Calculated properties

Formula & Symmetry & Functional & Result \\
\hline
CaPdSi & P2₁3 & r2SCAN & mean Bader basin volume (Ca) 14.8 Å³; mean Bader basin volume (Pd) 28.5 Å³; mean Bader basin volume (Si) 20.7 Å³ \\
Hf₄SiTe₅ & C2/m & r²SCAN+rVV10 & mean Bader basin volume (Hf) 14.9 Å³; mean Bader basin volume (Si) 25.3 Å³; mean Bader basin volume (Te) 35.9 Å³ \\
Sc₃Zn₉Ga₂ & Immm & r2SCAN & mean Bader basin volume (Sc) 12.2 Å³; mean Bader basin volume (Zn) 17.2 Å³; mean Bader basin volume (Ga) 17.9 Å³ \\
C10H12O2S4W & P-1 & r²SCAN+rVV10 & mean Bader basin volume (W) 14.2 Å³; mean Bader basin volume (H) 6.6 Å³; mean Bader basin volume (C) 10.2 Å³; mean Bader basin volume (O) 19.9 Å³; mean Bader basin volume (S) 27.4 Å³ \\